Computed values

formula & space group & theory & result \\
\hline
KCaCuH₄ & P2₁/m, monoclinic & r2SCAN & electron mass (along b) 0.69 m_e; electron mass (normal to the ab plane) 0.71 m_e; electron mass (along a) 0.81 m_e \\
MgZn2WO6 & R3 & r2SCAN & electron mass (in the ab plane) 1.3 m_e; electron mass (along c) 4.7 m_e \\
C11H16Cl2N2OPdS & P-1 & r2SCAN+rVV10 & electron mass (at 19° from [10−1]) 8.9 m_e; electron mass (at 20° from [101]) 22 m_e \\
Na₅InCl₈ & Cmmm, orthorhombic & r2SCAN+rVV10 & electron mass (along c) 0.90 m_e; electron mass (along a) 0.93 m_e; electron mass (along b) 1.5 m_e \\
Cs₂WO₄ (cesium tungstate) & C2/m, monoclinic & r2SCAN & electron mass (along b) 0.46 m_e; electron mass (at 8° from a) 0.50 m_e; electron mass (at 8° from the normal to the ab plane) 0.64 m_e \\
Rb₂GeO₂S & P-1, triclinic & r2SCAN & electron mass (at 20° from [1−10]) 0.37 m_e; electron mass (at 13° from [111]) 0.46 m_e; electron mass (at 20° from [01−1]) 0.48 m_e \\
Cs₇Au₅O₂ & Immm, orthorhombic & r2SCAN & electron mass (along b) 0.34 m_e; electron mass (along a) 0.45 m_e; electron mass (along c) 0.59 m_e \\
Y3MnO7 & C2221 & r2SCAN+U & electron mass (along a) 1.2 m_e; electron mass (along b) 2.0 m_e; electron mass (along c) 3.5 m_e \\
K₂SrSnCl₆ & R3, rhombohedral & r2SCAN+rVV10 & electron mass (in the ab plane) 1.8 m_e; electron mass (along c) 4.3 m_e \\
K₃Y₃ZrSe₈ & R-3m, rhombohedral & r2SCAN+rVV10 & electron mass (in the ab plane) 0.63 m_e; electron mass (along c) 1.9 m_e \\
KGeClF₂ & P2₁/m, monoclinic & r2SCAN & electron mass (along a) 1.3 m_e; electron mass (along b) 2.5 m_e; electron mass (normal to the ab plane) 13 m_e \\
Ac₃Al₂RhO₉ & P-3m1, trigonal & r2SCAN & electron mass (in the ab plane) 1.1 m_e; electron mass (along c) 2.0 m_e \\
CaLaAgTe₃ & P2₁/m, monoclinic & r2SCAN+rVV10 & electron mass (at 3° from a) 0.28 m_e; electron mass (along b) 0.37 m_e; electron mass (at 3° from the normal to the ab plane) 1.3 m_e \\
LiRaCuF₆ & P312, trigonal & r2SCAN & electron mass (in the ab plane) 32 m_e; electron mass (along c) 34 m_e \\
RbGaP₄O₁₂ & C2/m, monoclinic & r2SCAN & electron mass (at 5° from c) 0.55 m_e; electron mass (along b) 0.63 m_e; electron mass (at 5° from the normal to the bc plane) 0.64 m_e \\
SrLaBr₅ & P2₁/m, monoclinic & r2SCAN+rVV10 & electron mass (along b) 5.4 m_e; electron mass (at 3° from a) 18 m_e \\